Calculated properties

magnesium metaphosphate in C2/c, No. 15, temperature: 300; Boltzmann equation in PET-MAD, on a structure that the potential relaxed and DFT didn't; mean phonon thermal conductivity κph at 300 K from the Peierls-Boltzmann equation with a learned interatomic potential 1.76 W/(m·K); maximum directional lattice thermal conductivity κ_lat at T = 300 K (BTE with MLIP force constants) 1.85 W/(m·K); lattice contribution to the thermal conductivity at 300 K, minimized over direction (Boltzmann equation, ML interatomic potential) 1.61 W/(m·K); κph anisotropy ratio (max/min, 300 K, MLFF + BTE) 1.15; MLIP-BTE average κ_lat at 300 K with no isotope scattering 1.76 W/(m·K); average phonon linewidth-to-frequency ratio at 300 K from the Boltzmann transport equation with a machine-learned interatomic potential 2.75 %
zinc-blende BeSe in F-43m, temperature: 300; Boltzmann equation in PET-MAD, on a structure that the potential relaxed and DFT didn't; mean phonon thermal conductivity κph at 300 K from the Peierls-Boltzmann equation with a learned interatomic potential 103.43 W/(m·K); maximum directional lattice thermal conductivity κ_lat at T = 300 K (BTE with MLIP force constants) 103.43 W/(m·K); lattice contribution to the thermal conductivity at 300 K, minimized over direction (Boltzmann equation, ML interatomic potential) 103.43 W/(m·K); κph anisotropy ratio (max/min, 300 K, MLFF + BTE) 1.00; MLIP-BTE average κ_lat at 300 K with no isotope scattering 243.55 W/(m·K); average phonon linewidth-to-frequency ratio at 300 K from the Boltzmann transport equation with a machine-learned interatomic potential 0.18 %